First-principles data

Crystal, System, Method, Remark, Result
pristine Al(111), "ordered monolayer of the carboxylic acid C5H10O2 (R-COOH → RCOO* + ½ H2, R = butyl), coverage 4.84 molecules nm⁻², 1 per surface cell", rev-vdW-DF2, not checked against measurements; a thicker slab binds a little more weakly, "reaction energy per molecule (from the uncoated surface and the gas, negative if favourable) -2.03 eV; reaction energy per area (from the uncoated surface and the gas, negative if favourable) -9.8 eV/nm²"
gaseous GeMe3(OCH2CF3), "name: trimethyl(2,2,2-trifluoroethoxy)germane", binary-encounter-Bethe (BEB) theory on G0W0 levels//ωB97X-D3(BJ), not checked against measurements, electron energy at the peak of the ionization cross section 86 eV